Simulation summary

Within DFT (r2SCAN), WV8Nb3 (space group P3m1) is found to have an average imaginary part of the interband relative permittivity (800–2500 nm) of 50.
Within DFT (r2SCAN), SnInAu14 (space group P4/mmm) is found to have an average imaginary part of the interband relative permittivity (800–2500 nm) of 25.
Within DFT (r2SCAN), ZnRhGe (space group I4/mmm) is found to have an average imaginary part of the interband relative permittivity (800–2500 nm) of 24.
Ga5ZnSc6 (space group Cmmm) was studied in DFT (r2SCAN), where its average imaginary part of the interband relative permittivity (800–2500 nm) equals 23.
Within DFT (r2SCAN), Nb4NiAs (space group P4/mcc) is found to have an average imaginary part of the interband relative permittivity (800–2500 nm) of 51.
Within DFT (r2SCAN), Pt3PdB2 (space group Pm) is found to have an average imaginary part of the interband relative permittivity (800–2500 nm) of 13.
La4BiSbS2 (space group P2/m) was studied in r2SCAN+rVV10, where its average imaginary part of the interband relative permittivity (800–2500 nm) equals 8.5.
Pt2Ti (space group Cmcm) was studied in DFT (r2SCAN), where its average imaginary part of the interband relative permittivity (800–2500 nm) equals 31.
Within DFT (r2SCAN), Ca2Au7Zn2 (space group C2/m) is found to have an average imaginary part of the interband relative permittivity (800–2500 nm) of 42.
Y6AgZn5 (space group Cmmm) was studied in DFT (r2SCAN), where its average imaginary part of the interband relative permittivity (800–2500 nm) equals 19.
Within r2SCAN+rVV10, CuGe2Te4 (space group P-42m) is found to have an average imaginary part of the interband relative permittivity (800–2500 nm) of 5.2.
Mo2Ti (space group I4/mmm) was studied in DFT (r2SCAN), where its average imaginary part of the interband relative permittivity (800–2500 nm) equals 41.
Ir2MgY2 (space group C2/c) was studied in DFT (r2SCAN), where its average imaginary part of the interband relative permittivity (800–2500 nm) equals 30.
Within DFT (r2SCAN), MgY3N (space group Cmmm) is found to have an average imaginary part of the interband relative permittivity (800–2500 nm) of 23.
Al2Ta3TiC2 (space group P3m1) was studied in DFT (r2SCAN), where its average imaginary part of the interband relative permittivity (800–2500 nm) equals 26.
Within DFT (r2SCAN), AlAu5Pd6 (space group Immm) is found to have an average imaginary part of the interband relative permittivity (800–2500 nm) of 29.